{"compound": "AgPd2V", "space_group": "P4/mmm", "system": "(110) surface plane, thickness t = 7.8 Å", "method": "PBEsol", "work function [eV]": 4.7}